crystal	space group	method	bulk modulus B [GPa]
RbCs3Se2	P-4m2, tetragonal	GGA-PBEsol	14
Sc2NS	P63/mmc, hexagonal	GGA-PBEsol	152
Sr2SbCl	R-3m, rhombohedral	BEEF-vdW	22
TaTe2H	R3m, rhombohedral	PET-OMAD-S+D3(BJ) (machine-learned potential)	62